Simulation summary

1. the gas-phase dissociation FeBr2(CO) → FeBr(CO) + Br: ωB97M-V//ωB97X-D3(BJ) (remark: not checked against measurements) D_0 3.02 eV